Computed values

formula	case	theory	remark	result
isolated neutral Y–I diatomic system	lowest-energy state found, with respect to the isolated atoms	scalar-relativistic Hartree-Fock	not checked against measurements	interatomic potential at 0.8 Å 626.6 eV; interatomic potential at 0.9 Å 400.2 eV; interatomic potential at 1 Å 268.3 eV; interatomic potential at 1.1 Å 185.4 eV; interatomic potential at 1.2 Å 129.9 eV; interatomic potential at 1.3 Å 91.19 eV
isolated neutral Li–Fe diatomic system	lowest-energy state found, with respect to the isolated atoms	scalar-relativistic ωB97M-V	not checked against measurements	interatomic potential at 0.07 Å 9740.3 eV; interatomic potential at 0.1 Å 5735.1 eV; interatomic potential at 0.125 Å 4028.3 eV; interatomic potential at 0.15 Å 2969.3 eV; interatomic potential at 0.2 Å 1744.9 eV; interatomic potential at 0.25 Å 1086.2 eV
isolated neutral H–Ca diatomic system	lowest-energy state found, with respect to the isolated atoms	scalar-relativistic r2SCAN	not checked against measurements	interatomic potential at 0.25 Å 351.1 eV; interatomic potential at 0.3 Å 247.5 eV; interatomic potential at 0.35 Å 178.1 eV; interatomic potential at 0.4 Å 129.9 eV; interatomic potential at 0.45 Å 96.02 eV; interatomic potential at 0.5 Å 71.90 eV
isolated neutral Ar–I diatomic system	lowest-energy state found, with respect to the isolated atoms	scalar-relativistic ωB97M-V	not checked against measurements	interatomic potential at 1.2 Å 87.45 eV; interatomic potential at 1.3 Å 60.31 eV; interatomic potential at 1.4 Å 41.81 eV; interatomic potential at 1.5 Å 29.37 eV; interatomic potential at 1.6 Å 20.99 eV; interatomic potential at 1.8 Å 10.97 eV
isolated neutral Rh–Pt diatomic system	lowest-energy state found, with respect to the isolated atoms	scalar-relativistic ωB97M-V	not checked against measurements	interatomic potential at 0.4 Å 7893.6 eV; interatomic potential at 0.45 Å 5474.5 eV; interatomic potential at 0.5 Å 3894.3 eV; interatomic potential at 0.6 Å 2124.8 eV; interatomic potential at 0.7 Å 1220.7 eV; interatomic potential at 0.8 Å 710.2 eV
isolated neutral Sr–Pt diatomic system	lowest-energy state found, with respect to the isolated atoms	scalar-relativistic PBE0	not checked against measurements; lacks spin-orbit coupling, which matters here	interatomic potential at 1.1 Å 146.7 eV; interatomic potential at 1.2 Å 91.35 eV; interatomic potential at 1.3 Å 56.68 eV; interatomic potential at 1.4 Å 34.63 eV; interatomic potential at 1.5 Å 20.52 eV; interatomic potential at 1.6 Å 11.49 eV
isolated neutral Al–I diatomic system	lowest-energy state found, with respect to the isolated atoms	scalar-relativistic r2SCAN	not checked against measurements	interatomic potential at 0.6 Å 772.4 eV; interatomic potential at 0.7 Å 475.9 eV; interatomic potential at 0.8 Å 293.5 eV; interatomic potential at 0.9 Å 185.9 eV; interatomic potential at 1 Å 122.1 eV; interatomic potential at 1.1 Å 82.94 eV
an isolated pair of neutral Fe and Ga atoms	lowest electronic state found, relative to the separate atoms	scalar-relativistic Hartree-Fock	not checked against measurements	interatomic potential at 2 Å 2.116 eV; interatomic potential at 2.2 Å 0.827 eV